the reactant complex of the gas-phase reaction Al(CH3CH(CH3)O)(CH3)2 + cyclo[CH2SiH2CH2SiH2] → Al(CH2SiH2CH2SiH2CH3)(CH3CH(CH3)O)(CH3) (singlet; second reactant: a molecular model of a carbosilane ring of two Si; surface modeled: a low-k organosilicate) was studied in ωB97X-D3(BJ), where its Al-C distance (bond that the reaction breaks) equals 1.95 Å, its Al-C Mayer bond order (bond that the reaction breaks) equals 1.11, its Si-C distance (bond that the reaction breaks) equals 1.87 Å, its Si-C Mayer bond order (bond that the reaction breaks) equals 1.07, its Al-C distance (bond that the reaction forms) equals 3.68 Å and its Al-C Mayer bond order (bond that the reaction forms) equals 0.00.
An O atom (bonded to 2 In and 2 Ga; to 1 In and 2 Ga without the defect; 2.53 Å from the defect) at interstitial H (charge -1; as H on metal; nearest metals In at 1.8 Å, Ga at 2.3 Å, Ga at 2.9 Å, In at 3.0 Å and Ga at 3.2 Å) in non-crystalline In-Ga oxide of metal composition In:Ga = 1:1 was studied in r2SCAN (remark: not checked against measurements; a learned potential made the glass; usually not the lowest form at this charge; without the cell's charged background, about 0.2 eV higher per unit of positive charge; with the core hole its sign may differ), where its initial-state O 1s binding-energy shift (relative to its element's mean in the defect-free film) equals -0.24 eV and its initial-state O 1s binding-energy shift (relative to the same atom without the defect) equals -0.12 eV.
Within RPBE on rescaled r2SCAN geometries, a free-standing 1.21 nm diameter [100] nanowire of NiSi<sub>2</sub> (nickel disilicide) (Fm-3m, No. 225) (48 atoms per repeat, as Ni16Si32, 300 K, current along the wire) (remark: not checked against measurements) is found to have a ballistic conductance of 8.28 G₀, a ballistic conductance per cross-sectional area of 0.535 ×10¹⁵ S/m², a ratio to the bulk's ballistic conductance per area of 0.941 and a ratio to the bulk's conductivity (at the same constant relaxation time) of 0.494.
Lu-doped anatase TiO<sub>2</sub> with 1 Lu on the Ti sublattice and 1 H at interstitial sites per 8 f.u. (lowest arrangement found, stress-free) was studied in r2SCAN+rVV10 (remark: this method missed its lab check; these methods wrongly put other TiO2 phases below rutile), where its energy relative to the rutile phase equals 18.8 meV per formula unit.